First-principles data

| Crystal | Case | Functional | Remark | 0 K thermochemical threshold energy [eV] |
|---|---|---|---|---|
| gas-phase ion-pair formation e⁻ + nBuNH2 → nPr⁻ + CH2NH2⁺ + e⁻ | parent molecule: butylamine | CCSD(T)//ωB97X-D3(BJ) | not checked against measurements | 9.71 |
| dissociative electron ionisation of an isolated SnI4 molecule into SnI3⁺, atomic iodine and 2 outgoing electrons | - | ωB97M-V//ωB97X-D3(BJ) | not checked against measurements | 9.94 |
| electron-induced dipolar dissociation of gaseous PtOF into O⁻ and PtF⁺ | - | B2GP-PLYP-D3(BJ)//ωB97X-D3(BJ) | not checked against measurements; a ground state's spin is unsure | 12.91 |
| the gas-phase dissociative ionization e⁻ + AcOnBu → nBu + OAc⁺ (rearranged) + 2 e⁻ | parent molecule: butyl acetate | B2GP-PLYP-D3(BJ)//ωB97X-D3(BJ) | this method's mean absolute error is over its lab check's limit | 11.33 |
| gas-phase dissociative electron attachment e⁻ + GeH3(NEt2) → GeH2(NEt2) + H⁻ | - | PBE0-D3(BJ)//ωB97X-D3(BJ) | not checked against measurements | 2.60 |
| gas-phase dissociative ionization e⁻ + SiCl2(SMe2) → SiCl2 + Me2S⁺ + 2 e⁻ | - | B2GP-PLYP-D3(BJ)//ωB97X-D3(BJ) | not checked against measurements | 9.31 |
| electron-induced dipolar dissociation of gaseous InClBr2 into Cl⁻ and InBr2⁺ | - | CCSD(T)//ωB97X-D3(BJ) | not checked against measurements | 7.93 |
| the gas-phase dissociative electron attachment e⁻ + TiCpMe → TiCp + CH3⁻ | - | PBE0-D3(BJ)//ωB97X-D3(BJ) | not checked against measurements; a ground state's spin is unsure | 2.98 |
| dissociative electron attachment to gas-phase Ga(OH)2 forming OH⁻ and Ga(OH) | - | r²SCAN-D4//ωB97X-D3(BJ) | not checked against measurements | 0.66 |
| the gas-phase ion-pair formation e⁻ + TaCl3(NEtMe) → TaCl2(NEtMe)⁺ + Cl⁻ + e⁻ | - | r²SCAN-D4//ωB97X-D3(BJ) | not checked against measurements | 7.47 |
| the gas-phase dissociative electron attachment e⁻ + (SiH3)2O → SiH3 + SiH3O⁻ | - | B2GP-PLYP-D3(BJ)//ωB97X-D3(BJ) | not checked against measurements | 2.32 |
| the gas-phase ion-pair formation e⁻ + c-Si5H10 → H9Si5⁺ (SMILES [SiH]1[SiH2][SiH2][SiH2][SiH2]1) + H⁻ + e⁻ | parent molecule: cyclopentasilane | B2GP-PLYP-D3(BJ)//ωB97X-D3(BJ) | not checked against measurements | 9.75 |